First-principles data

* Hg3 S2 Sn1 Te2 (P3m1), under an applied pressure of 6 GPa: PBEsol volume 28 A^3/atom
* Ga1 Ni1 Sn1 (F-43m): rSCAN volume 17 A^3/atom
* Ca4As2BrI (R-3m): LDA volume 28 A^3/atom
* Cd2 Ra1 Sb2 (P-3m1), under an applied pressure of 4 GPa: HSE06 volume 31 A^3/atom
* Ta₂GaC MAX phase, -1.2% [1-100] uniaxial strain: PBEsol volume 14 A^3/atom
* Hg1 Se6 Zn5 (C222): optPBE-vdW volume 25 A^3/atom
* NbPtTl (F-43m): PBEsol volume 20 A^3/atom
* Pt1 S1 Si1 (Pca2₁), under an applied pressure of 5 GPa: PBEsol volume 16 A^3/atom
* Li2 S5 Sr2 Th1 (C2/m): r2SCAN volume 23 A^3/atom
* Zn2GeSiSb4 (I-4): LDA volume 27 A^3/atom
* As2 Be1 K2 Rb2 (R-3m): LDA volume 34 A^3/atom
* Ag1 Co1 Se2 (I-42d): r2SCAN volume 23 A^3/atom
* BaCaAg2AsP (C2/m): PBEsol volume 23 A^3/atom
* S2 Sb2 Se1 (R3m): r2SCAN+D3(BJ) volume 25 A^3/atom
* C3 Nb1 Ta2 W3 (P3m1): r2SCAN volume 13 A^3/atom
* CuAuZnGeSe4 (I-4): TPSSh volume 23 A^3/atom